{"formula": "Cs5HBr2F2", "sg": "C2/m", "xc": "r²SCAN+D3(BJ)-ATM+SOC", "remark": "doubtful: it includes the strain energy of another functional's geometry", "energy of mixing from Cs5HF4 and Cs5HBr4 in the C2/m structure [meV/atom]": 39.08}
{"formula": "Cs5HBr3F", "sg": "Cm", "xc": "HSE06", "remark": "doubtful: it includes the strain energy of another functional's geometry", "energy of mixing from Cs5HF4 and Cs5HBr4 in the C2/m structure [meV/atom]": 27.53}